Calculated properties

| formula | space group | expt. | theory | heat of formation [eV/atom] |
|---|---|---|---|---|
| PbI2 | Pnma | PbI2 (P-3m1): formation enthalpy = -175.48 kJ/mol (298 K) | r2SCAN+rVV10 | -0.7 |
| Li4O | R-3m | - | DFT-r2SCAN | -1.0 |
| Zr6TcSb2 | P-62m | - | DFT-PBEsol | -0.6 |
| LiRh6BP3 | P-6m2 | - | DFT-r2SCAN | -0.7 |
| SrCaNCl | R3m | - | DFT-r2SCAN | -1.7 |
| MgTaNbO6 | P2_1/c | - | DFT-r2SCAN | -3.1 |
| LiV3Au2H4 | P4/mmm | - | DFT-r2SCAN | -0.3 |
| RbAlBr4 | Pnma | - | DFT-r2SCAN | -1.6 |
| Na2BaSiO4 | I-42m | - | DFT-r2SCAN | -2.7 |
| AuBrCl2 | C2/c | - | rev-vdW-DF2 | -0.3 |
| Ti6C3O4 | R-3m | - | r2SCAN+rVV10 | -2.1 |
| CsSrAs | P4/nmm | - | DFT-HSE06 | -0.9 |